Ge4Te3SSe4, sheet by GGA-PBEsol (remark: doubtful: it includes the strain energy of another functional's geometry) -> energy of mixing from GeSSe and GeTeSe as such sheets 5.019 meV/atom
Ge4TeS3Se4, sheet by r2SCAN meta-GGA (remark: doubtful) -> energy of mixing from GeSSe and GeTeSe as such sheets 19.72 meV/atom